When GaMnCuO4 (space group Imma) is calculated with r²SCAN+rVV10, the atomic volume is 10.1 Å³ per atom.
When VRhInO6 (space group P-1) is calculated with r²SCAN, the atomic volume is 12.1 Å³ per atom.
We ran r²SCAN on AlHfBa (space group Pmmn) and found that its atomic volume is 33.4 Å³ per atom.
We ran r²SCAN+U on FeMgSiO4 (space group Pnma) and found that its atomic volume is 10.7 Å³ per atom.
When ZrNi2O4 (space group P1) is calculated with r²SCAN+U, the atomic volume is 10.8 Å³ per atom.
We ran r²SCAN+rVV10 on Al2C (space group P63/mmc) (spin polarization neglected) and found that its atomic volume is 13.1 Å³ per atom.
When CoC (space group P3m1) is calculated with r²SCAN+rVV10, the atomic volume is 9.4 Å³ per atom.
When TcMo5SrK9O24 (space group P1) is calculated with HSE, the atomic volume is 20.4 Å³ per atom.
When SiTeS4 (space group P1) is calculated with r²SCAN+rVV10, the atomic volume is 27.9 Å³ per atom.
When TiO(OH) (space group Pnma) is calculated with r²SCAN+U, the atomic volume is 9.3 Å³ per atom.
We ran r²SCAN+rVV10 on SnZnSb2 (space group P-42c) and found that its atomic volume is 31.1 Å³ per atom.
We ran r²SCAN+rVV10 on RuNF2 (space group Cc) and found that its atomic volume is 11.9 Å³ per atom.
When Sn2Si (space group P63/mcm) is calculated with r²SCAN, the atomic volume is 29.5 Å³ per atom.
When Al(NO3)2F (space group P-1) is calculated with r²SCAN+rVV10, the atomic volume is 10.8 Å³ per atom.
We ran r²SCANh on TiAgNS (space group Pmmn) and found that its atomic volume is 14.7 Å³ per atom.
We ran r²SCAN on Zn4YGe2 (space group P4/nbm) and found that its atomic volume is 17.6 Å³ per atom.